DFT results

half-Heusler LuPtBi (F-43m) by DFT-r2SCAN => DOS near E_F (about ±0.2 eV) 0.048 states/eV per atom, Hill shear modulus 45.39 GPa, VRH Young's modulus 118.8 GPa, C11 161.2 GPa, C12 75.04 GPa, C44 47.00 GPa
CuGeSbTe (R3m) by DFT-r2SCAN => DOS near E_F (about ±0.2 eV) 0.178 states/eV per atom, Fermi-surface average of v_F 5.012 10⁵ m/s